Computed values

r²SCAN ΔSCF on r²SCAN+rVV10 geometries run on clean monoclinic HfO2(-111) slab, surface Hf atom (bonded to 6 O, and to O of the adsorbate; 1.1 Å below the adsorbate-free surface's top heavy atom; one of 3 alike) beside intact adsorbed W(CO)6, θ = 0.76 nm⁻² (remark: its lab check passed, but had no case like this; its calibration, in a metal, may not carry over; less sure for a transition metal in a compound) finished: Hf 4f7/2 BE (vs. E_vac of the adsorbate-free surface, one-point calibration to experiment) = 21.75 eV